DD-r2SCANH with spin-orbit coupling run on Y2O3 (R3) finished: excess of the least direct gap over the band gap by DD-r2SCANH = 0.00 eV
DFT (r2SCAN) run on (10-11)-oriented rhombohedral TiCo2Be surface (R-3m, rhombohedral) finished: work function = 3.90 eV